Computed values

| Formula | System | Functional | Remark | Initial-state contribution to the Zn 1s binding energy shift from the average over Zn atoms in the defect-free film [eV] | Zn 1s BE shift (initial state only, same atom, defective minus pristine) [eV] |
|---|---|---|---|---|---|
| amorphous 5:1:6 indium-gallium-zinc oxide | Zn atom (bonded to 4 O; 3.78 Å from the defect) at an O vacancy holding one H (charge -1; as H on metal; the missing O was bonded to 1 In, 1 Ga and 2 Zn; nearest metals Ga at 1.5 Å, Zn at 1.9 Å, In at 2.0 Å, Zn at 2.7 Å and Zn at 2.8 Å) | r²SCAN | not checked against measurements; a learned potential made the glass; it may ionize in a larger cell; metals trap two of the electrons, and in HSE06 such forms are almost never as stable as charge +1; without the cell's charged background, about 0.2 eV higher per unit of positive charge; with the core hole its sign may differ | 0.47 | 0.23 |
| amorphous In-Zn oxide (In:Zn = 1:2) | Zn atom (bonded to 5 O; 2.45 Å from the defect) at interstitial H (charge -1; as a hydroxyl; nearest metals Zn at 2.4 Å, Zn at 2.5 Å, Zn at 2.5 Å, Zn at 2.5 Å and In at 3.1 Å) | r²SCAN | not checked against measurements; a learned potential made the glass; it may ionize in a larger cell; metals trap two of the electrons, and in HSE06 such forms are almost never as stable as charge +1; includes a lasting rearrangement of the glass; without the cell's charged background, about 0.2 eV higher per unit of positive charge; with the core hole its sign may differ | 0.08 | 0.22 |
| indium zinc oxide (amorphous, 1 In per 5 Zn) | Zn atom (neighbours O at 1.95, 1.95, 1.98 and 2.17 Å; nearest metal Zn at 2.86 Å; 2.96 Å from the defect) at interstitial H (charge +1; as a hydroxyl; nearest metals Zn at 2.4 Å, Zn at 2.5 Å, Zn at 2.5 Å, Zn at 2.6 Å and In at 2.7 Å) | r²SCAN | not checked against measurements; a learned potential made the glass; without the cell's charged background, about 0.2 eV higher per unit of positive charge; with the core hole its sign may differ | -0.09 | -0.37 |
| amorphous In-Ga-Zn oxide (In:Ga:Zn = 1:3:2) | Zn atom (neighbours O at 1.93, 1.94 and 2.05 Å; H at 1.62 Å; nearest metal Ga at 3.11 Å; 1.62 Å from the defect) at an O vacancy holding one H (charge -1; as H on metal; the missing O was bonded to 2 Ga and 1 Zn; nearest metals Ga at 1.5 Å, Ga at 1.7 Å, Zn at 2.3 Å, Ga at 3.2 Å and Ga at 3.3 Å) | r²SCAN | not checked against measurements; a learned potential made the glass; metals trap two of the electrons, and in HSE06 such forms are almost never as stable as charge +1; without the cell's charged background, about 0.2 eV higher per unit of positive charge; with the core hole its sign may differ | 0.09 | 0.19 |